SrLaNO [R3m] was studied in DFT-PBEsol (remark: doubtful: it relaxed to a cell whose proportions differ from the given one's by over 8%), where its mean electronic relative permittivity equals 6.124 and its long-wavelength refractive index (mean over directions) equals 2.475.